Calculated properties

orthorhombic CsPbCl3 in Pnma by r2SCAN with spin–orbit coupling -> SOC-induced valence-band spin splitting 0.00 meV, linear-in-k valence-band spin-splitting parameter 0.00 eV Å, CB spin splitting 0.00 meV, conduction-band spin-splitting coefficient α 0.00 eV Å
C18H9N5 in P-1 by r2SCAN with spin–orbit coupling -> SOC-induced valence-band spin splitting 0.00 meV, linear-in-k valence-band spin-splitting parameter 0.00 eV Å, CB spin splitting 0.00 meV, conduction-band spin-splitting coefficient α 0.00 eV Å
Tl2BiInBr6 in R3 by r2SCAN with spin–orbit coupling -> SOC-induced valence-band spin splitting 29 meV, linear-in-k valence-band spin-splitting parameter 0.48 eV Å, CB spin splitting 220 meV, conduction-band spin-splitting coefficient α 1.3 eV Å
strontium magnesium bromide SrMg$_{3}$Br$_{8}$ in R-3m, #166 by r2SCAN with spin–orbit coupling -> SOC-induced valence-band spin splitting 0.00 meV, linear-in-k valence-band spin-splitting parameter 0.00 eV Å, CB spin splitting 0.00 meV, conduction-band spin-splitting coefficient α 0.00 eV Å
Al$_{4}$(PO$_{4}$)$_{3}$(OH)$_{3}$ in C2/c, #15 by r2SCAN with spin–orbit coupling -> SOC-induced valence-band spin splitting 0.00 meV, linear-in-k valence-band spin-splitting parameter 0.00 eV Å, CB spin splitting 0.00 meV, conduction-band spin-splitting coefficient α 0.00 eV Å
tvalchrelidzeite (Hg$_{3}$SbAsS$_{3}$) by r2SCAN with spin–orbit coupling -> SOC-induced valence-band spin splitting 0.00 meV, linear-in-k valence-band spin-splitting parameter 0.00 eV Å, CB spin splitting 0.00 meV, conduction-band spin-splitting coefficient α 0.00 eV Å
AuScTe2 in P-421m by r2SCAN with spin–orbit coupling -> SOC-induced valence-band spin splitting 34 meV, linear-in-k valence-band spin-splitting parameter 0.91 eV Å, CB spin splitting 10 meV
TeBr$_{4}$ in C2/c, #15 by r2SCAN with spin–orbit coupling -> SOC-induced valence-band spin splitting 0.00 meV, linear-in-k valence-band spin-splitting parameter 0.00 eV Å, CB spin splitting 0.00 meV, conduction-band spin-splitting coefficient α 0.00 eV Å
Pb$_{13}$O$_{10}$Br$_{6}$ in C2/c, #15 by r2SCAN with spin–orbit coupling -> SOC-induced valence-band spin splitting 0.00 meV, linear-in-k valence-band spin-splitting parameter 0.00 eV Å, CB spin splitting 0.00 meV, conduction-band spin-splitting coefficient α 0.00 eV Å
C$_{6}$H$_{8}$N$_{10}$O$_{10}$ in P-1, #2 by r2SCAN with spin–orbit coupling -> SOC-induced valence-band spin splitting 0.00 meV, linear-in-k valence-band spin-splitting parameter 0.00 eV Å, CB spin splitting 0.00 meV, conduction-band spin-splitting coefficient α 0.00 eV Å
rubidium sodium strontium bromide RbNaSr$_{2}$Br$_{6}$ in R3, #146 by r2SCAN with spin–orbit coupling -> SOC-induced valence-band spin splitting 0.00 meV, CB spin splitting 0.00 meV
Ca2UO5 in P21/c by r2SCAN with spin–orbit coupling -> SOC-induced valence-band spin splitting 0.00 meV, linear-in-k valence-band spin-splitting parameter 0.00 eV Å, CB spin splitting 0.00 meV, conduction-band spin-splitting coefficient α 0.00 eV Å
yttrium aluminum boride YAl$_{2}$B$_{28}$ in P1, #1 by r2SCAN with spin–orbit coupling -> SOC-induced valence-band spin splitting 0.00 meV, CB spin splitting 0.00 meV
SrTaO$_{2}$N in Cc, #9 by r2SCAN with spin–orbit coupling -> SOC-induced valence-band spin splitting 0.00 meV, CB spin splitting 24 meV, conduction-band spin-splitting coefficient α 0.37 eV Å
radium magnesium tantalum oxide Ra$_{3}$MgTa$_{2}$O$_{9}$ in P-3m1, #164 by r2SCAN with spin–orbit coupling -> SOC-induced valence-band spin splitting 0.00 meV, linear-in-k valence-band spin-splitting parameter 0.00 eV Å, conduction-band spin-orbit splitting Δ$_{SO}$ 0.30 eV, CB spin splitting 0.00 meV, conduction-band spin-splitting coefficient α 0.00 eV Å
MgZn$_{4}$(Se$_{2}$O$_{4}$)(Se$_{2}$O$_{5}$)$_{2}$(SeO$_{3}$)$_{2}$ in P1, #1 by r2SCAN with spin–orbit coupling -> SOC-induced valence-band spin splitting 8 meV, CB spin splitting 6 meV, conduction-band spin-splitting coefficient α 0.05 eV Å
AgTaO2(SeO3) in Pbcm by r2SCAN with spin–orbit coupling -> SOC-induced valence-band spin splitting 0.00 meV, linear-in-k valence-band spin-splitting parameter 0.00 eV Å, CB spin splitting 0.00 meV, conduction-band spin-splitting coefficient α 0.00 eV Å
TlGeIBr$_{2}$ in Cm, #8 by r2SCAN with spin–orbit coupling -> SOC-induced valence-band spin splitting 3 meV, linear-in-k valence-band spin-splitting parameter 0.28 eV Å, CB spin splitting 53 meV
cesium magnesium bromide in P6$_{3}$/mmc, #194 by r2SCAN with spin–orbit coupling -> SOC-induced valence-band spin splitting 0.00 meV, linear-in-k valence-band spin-splitting parameter 0.00 eV Å, CB spin splitting 0.00 meV, conduction-band spin-splitting coefficient α 0.00 eV Å
yttrium zirconium oxide Y$_{2}$Zr$_{8}$O$_{19}$ in P-4m2, #115 by r2SCAN with spin–orbit coupling -> SOC-induced valence-band spin splitting 0.00 meV, CB spin splitting 0.00 meV
rubidium yttrium sulfide RbYS$_{4}$ in P4/nbm, #125 by r2SCAN with spin–orbit coupling -> SOC-induced valence-band spin splitting 0.00 meV, linear-in-k valence-band spin-splitting parameter 0.00 eV Å, CB spin splitting 0.00 meV, conduction-band spin-splitting coefficient α 0.00 eV Å
BaSiP$_{2}$ in C2/c, #15 by r2SCAN with spin–orbit coupling -> SOC-induced valence-band spin splitting 0.00 meV, linear-in-k valence-band spin-splitting parameter 0.00 eV Å, CB spin splitting 0.00 meV, conduction-band spin-splitting coefficient α 0.00 eV Å
LiCa$_{2}$IO$_{6}$ in P2$_{1}$/c, #14 by r2SCAN with spin–orbit coupling -> SOC-induced valence-band spin splitting 0.00 meV, linear-in-k valence-band spin-splitting parameter 0.00 eV Å, CB spin splitting 0.00 meV, conduction-band spin-splitting coefficient α 0.00 eV Å
BaVAsO$_{6}$ in P312, #149 by r2SCAN with spin–orbit coupling -> SOC-induced valence-band spin splitting 15 meV, linear-in-k valence-band spin-splitting parameter 0.13 eV Å, CB spin splitting 0.00 meV